Simulation summary

Calculations on the As_Si–Sc_Si center in 4H-SiC (4H polytype, charge +1, spin 1/2, on the hexagonal site of Si and the quasi-cubic site of Si, about Cs symmetry, nucleus: C with 4 Si at 1.87 to 1.90 Å, 2.79 Å from the atom with the most spin, mean of 2 alike) with HSE06 hybrid DFT yield an isotropic HFCC for ¹³C of 16.9 MHz, a ¹³C anisotropic hyperfine parameter b (A∥ = a + 2b) of 7.53 MHz, a Voronoi atomic spin population ρ of 0.068 electrons, a s-orbital spin population in the atom's PAW sphere of 0.004 electrons and a spin-up minus spin-down p occupation in the atom's PAW sphere of 0.040 electrons.